Calculated properties

1. Ge(100)-(2×1), with one H on each dimer atom, etch step (*Ge)GeBr3 → *GeBr + GeBr2(g) (GeBr2 leaving; once the site has reacted with 2 HBr), 1.28 nm² cell: r²SCAN+rVV10 (remark: this method missed its lab check on desorption; may include the relief of strain in an etched pit) ΔE$_{rxn}$ (to separated products) 1.09 eV
2. otherwise pristine GaP(110) surface, reaction SH* → S* + H* (decomposition of an adsorbed fragment; the group's H moves to a surface P atom that is three or more bonds from its site, and its S atom bonds to a surface Ga atom that is two bonds from its site) at two bonded surface atoms (Ga-SH and P-H), simulation cell of area 1.25 nm²: r²SCAN+rVV10 (remark: not checked against measurements) energy change of the reaction 0.70 eV, reaction energy (to the product, at the best site found) 0.46 eV
3. reaction TiBr* + H* → Ti* + HBr* on Si/Ti-terminated C54-TiSi2(131) (axes a < b < c): r²SCAN+rVV10//rev-vdW-DF2 (remark: this method puts whole depositions too far uphill) surface reaction energy ΔE, each adsorbate in its own cell 2.39 eV
4. Co(0001) with 4.8 Cl/nm² on the terrace, etch step *CoCl + *Cl → CoCl2(g) (the Co is an adatom, and takes Cl from the terrace), cell area 0.84 nm²: rev-vdW-DF2//r²SCAN+rVV10 (remark: not checked against measurements) ΔE$_{rxn}$ before desorption of the products -0.14 eV, ΔE$_{r}$ to the lowest-energy adsorbed product found -0.25 eV
5. bare anatase TiO$_{2}$(001) surface, etch step SF4(g) → F (on 1 Ti) + SF3 (on 1 O), with the surface's Ti-O parted (SF4 breaking its S-F bond), cell area 1.28 nm²: r²SCAN+rVV10 (remark: not checked against measurements; the surface is metastable, as it has a lower form) reaction energy ΔE$_{r}$ from the isolated reactants to the product -2.49 eV
6. Cl loss from adsorbed CoCl$_{2}$ to give CoCl* and Cl* on the Co/Si termination of CoSi(100) after preadsorption of 3.4 N(CH$_{3}$)$_{2}$/nm², A = 1.17 nm²: rev-vdW-DF2 (remark: this method puts whole depositions too far uphill) surface reaction energy ΔE, each adsorbate in its own cell -0.65 eV
7. Si$_{32}$C$_{16}$O$_{48}$H$_{32}$ model of organosilicate glass (SiCOH) in which one bridge in four is CH$_{2}$, reaction Si-C + H2S → Si-SH + H-C of one molecule with one Si-C bond, one representative site, d(Si–C) = 1.84 Å, attacked Si bound to 3 O + 1 C, leaving C to 2 H + 2 Si, ∠Si–C–X = 110°, 110°, 110°: rev-vdW-DF2 on r²SCAN+rVV10 geometries (remark: the same calculation in r2SCAN+rVV10 missed its lab check on reaction energies; the glass is a bond-switching model) ΔE$_{r}$ with respect to the isolated gas molecule and the empty glass host (exothermic if < 0) 0.71 eV
8. the reaction Ni(CH2CHCH2)* + H* → Ni* + CH3CHCH2* on Al-terminated Ni2Al3(10-11): rev-vdW-DF2 (remark: this method puts whole depositions too far uphill) surface reaction energy ΔE, each adsorbate in its own cell 0.15 eV